First-principles data

Compound  System  Functional  Result
gaseous Pt(CH3N(CH3)NH)Cl(CO)2  -  ωB97X-D3(BJ)  electric dipole magnitude 3.72 D
gaseous WO(NH2)2Cl2  -  ωB97X-D3(BJ)  electric dipole magnitude 3.30 D
gaseous BBr(OCH3)2  -  ωB97X-D3(BJ)  electric dipole magnitude 2.64 D
gaseous Ir(CH3NC(CH2)NCH3)(CO)2  -  ωB97X-D3(BJ)  electric dipole magnitude 4.69 D
gaseous Nb(SiHCl2)Br4  -  ωB97X-D3(BJ)  electric dipole magnitude 0.84 D
gaseous C18H45B3N6 (SMILES CC(C)N(B1NB(N(C(C)C)C(C)C)NB(N(C(C)C)C(C)C)N1)C(C)C)  from the crystal with space group Cc, 2 formula units per primitive cell  rev-vdW-DF2  magnitude of the molecular dipole 0.09 D; harmonic wavenumber of the lowest-frequency vibrational mode 17 cm^-1; average B–N bond length 1.445 angstrom
gaseous Mo(NH2NH)(OH)Cl3  -  ωB97X-D3(BJ)  electric dipole magnitude 6.84 D
gaseous Ga(C2H5)2(NH2)  -  ωB97X-D3(BJ)  electric dipole magnitude 0.04 D
gaseous Zr2(C12H22N2Si2)2(NMe2)4  from the crystal with space group C2/c, 2 formula units per primitive cell  rev-vdW-DF2  magnitude of the molecular dipole 0.00 D; average Zr–N bond length 2.182 angstrom; average Zr–C bond length 2.701 angstrom; mean ligand-bridged Zr–Zr distance 3.600 angstrom
gaseous Fe(C13H9)(C5H5) (C13H9 has SMILES c1ccc2c(c1)cc1cccc[c-]12)  from the crystal with space group Cmc21, 2 formula units per primitive cell  rev-vdW-DF2  magnitude of the molecular dipole 0.34 D; harmonic wavenumber of the lowest-frequency vibrational mode 11 cm^-1; average Fe–C bond length 2.048 angstrom
gaseous Cr(C8H13O3)3 (C8H13O3 has SMILES CC([O-])=CC(=O)OC(C)(C)C)  from the crystal with space group P21/c, 4 formula units per primitive cell, hypothetical packing copied from the Fe analogue  rev-vdW-DF2  magnitude of the molecular dipole 3.41 D; average Cr–O bond length 1.958 angstrom
gaseous MoO(OH)Br2F  -  ωB97X-D3(BJ)  electric dipole magnitude 2.70 D
gaseous Ti(C13H19)2 (C13H19 has SMILES C=C(C)[CH-]C1=CCC2CC1C2(C)C)  from the crystal with space group P212121, 8 formula units per primitive cell  rev-vdW-DF2  magnitude of the molecular dipole 0.08 D; average Ti–C bond length 2.261 angstrom
gaseous Rh(CH3N(CH3)NH)(cod)  cod: 1,5-cyclooctadiene  ωB97X-D3(BJ)  electric dipole magnitude 2.50 D
gaseous Ru(CH3O)F4  -  ωB97X-D3(BJ)  electric dipole magnitude 3.17 D
gaseous CH3N(CH3)Si(N(CH3)2)(SiHF2)N(CH3)CH3  -  ωB97X-D3(BJ)  electric dipole magnitude 3.45 D